Simulation summary

tetragonal diplatinum silicide, +1% strain applied along the [110] axis | r2SCAN | mean transverse normal strain: -0.280 %
Lu3NiGa2Ge3 in P-62m | PBEsol | formation enthalpy: -0.61 eV per atom